Simulation summary

Task: estimate the rSCAN result for a sheet of BiSbSeTe₂ (+4% biaxial strain in its plane) (remark: doubtful).
Answer: E_vac − E_VBM 5.75 eV

Task: estimate the HSEsol result for a sheet of ScTeCl (+2% uniaxial strain along a shortest lattice vector).
Answer: E_vac − E_VBM 7.57 eV

Task: estimate the revTPSS result for a sheet of As (+3% uniaxial strain in its plane, at right angles to a shortest lattice vector).
Answer: E_vac − E_VBM 4.59 eV

Q: What does LDA give for a sheet of InBiPBr (+4% biaxial strain in its plane) (remark: doubtful)?
A: The E_vac − E_VBM is 5.38 eV.